Simulation summary

Calculations on tetragonal Ni3Si(110) surface (I-4) (spin polarisation off) with r²SCAN yield a surface energy of 1.92 J m⁻².
With r²SCAN, we obtain for the (001) surface of Ni6SnSi (P4/mmm) a surface energy of 1.89 J m⁻².
With r²SCAN, we obtain for the (221) surface of RhCuBe2 (P4/mmm) a surface energy of 2.36 J m⁻².
Calculations on alpha-Hg(11-23) surface (R-3m) with r2SCAN+rVV10 (remark: perhaps lowered by a distortion) yield a surface energy of 0.53 J m⁻².
With r²SCAN, we obtain for the (10-13) surface of BaAuGa (P63/mmc) a surface energy of 0.58 J m⁻².
With r²SCAN, we obtain for orthorhombic TbFeAl(102) surface (Amm2) a surface energy of 1.50 J m⁻².
With r²SCAN, we obtain for rhombohedral Ra3Sb2O8(11-20) surface (R-3m) a surface energy of 0.60 J m⁻².
With r2SCAN+rVV10, we obtain for the (116) surface of CuHgTe2 (I-42d) a surface energy of 0.41 J m⁻².
Calculations on monoclinic Hf4Zr3N8(20-1) surface (C2/m) with r²SCAN yield a surface energy of 1.53 J m⁻².
Calculations on the (201) surface of La2MgNi2 (P4/mbm) (no spin) with r²SCAN yield a surface energy of 0.92 J m⁻².
With r²SCAN, we obtain for tetragonal Sc4SiSe3(001) surface (I4/mmm) a surface energy of 0.67 J m⁻².
Calculations on scheelite-type EuMoO4(001) surface with r2SCAN+U+rVV10 yield a surface energy of 0.75 J m⁻².
Calculations on orthorhombic Fe3Pd8(131) surface (Cmmm) with r²SCAN yield a surface energy of 1.84 J m⁻².
With r2SCAN+rVV10, we obtain for the (001) surface of Cs2WO4 (C2/m) a surface energy of 0.24 J m⁻².
Calculations on the (11-22) surface of CsTlO2 (P63/mmc) with r²SCAN yield a surface energy of 0.29 J m⁻².
With r2SCAN+rVV10, we obtain for the (100) surface of HgInAlS4 (I-4) a surface energy of 0.59 J m⁻².
With r2SCAN+rVV10, we obtain for triclinic VIn3Al8Sb12(101) surface (P1) a surface energy of 0.70 J m⁻².
Calculations on hexagonal Zr6ZnTe2(21-30) surface (P-62m) with r²SCAN yield a surface energy of 1.47 J m⁻².
With r²SCAN, we obtain for tetragonal ScNi2Si2(001) surface (I4/mmm) (spin polarisation off) a surface energy of 1.93 J m⁻².
Calculations on tetragonal Cd5OS4(101) surface (I-4m2) with r2SCAN+rVV10 yield a surface energy of 0.69 J m⁻².
With r²SCAN, we obtain for the (130) surface of YFe4Si2 (Pnnm) a surface energy of 1.90 J m⁻².
With r²SCAN, we obtain for the (010) surface of KGdMo2O8 (Pbcn) a surface energy of 0.25 J m⁻².
With r²SCAN, we obtain for the (213) surface of ZrVCo (Amm2) a surface energy of 2.28 J m⁻².
Calculations on the (-311) surface of Ti7Ta8WC16 (P-1) with r²SCAN yield a surface energy of 1.72 J m⁻².
With r2SCAN+rVV10, we obtain for cubic ZnS(110) surface a surface energy of 0.69 J m⁻².
With r2SCAN+rVV10, we obtain for stannite-type Cu2ZnGeSe4(110) surface (remark: may be polar) a surface energy of 0.62 J m⁻².
Calculations on tetragonal Sc3Ir4Zn(110) surface (P4/mmm) with LDA yield a surface energy of 2.22 J m⁻².
With r²SCAN, we obtain for orthorhombic YMoO3(100) surface (Pnma) a surface energy of 1.59 J m⁻².
Calculations on tetragonal Zn2SnO4(001) surface (P4322) with r²SCAN yield a surface energy of 1.22 J m⁻².
With r²SCAN, we obtain for tetragonal Li3DyPd8Sn4(201) surface (P4/mmm) a surface energy of 0.99 J m⁻².
With r²SCAN, we obtain for hexagonal ScCrC2(10-13) surface (P63/mmc) a surface energy of 2.24 J m⁻².
With r2SCAN+rVV10, we obtain for triclinic BaSrGdBiO6(110) surface (P-1) a surface energy of 1.21 J m⁻².